DFT results

Compound  Space group  Theory  Smallest aluminum–aluminum separation d<sub>min</sub> [angstrom]  Shortest Mg–Al distance [angstrom]  Smallest magnesium–magnesium separation d<sub>min</sub> [angstrom]  Shortest Mg–In distance [angstrom]
Mg16InAl12  I-43m  DFT (r2SCAN)  2.72  2.88  3.04  3.11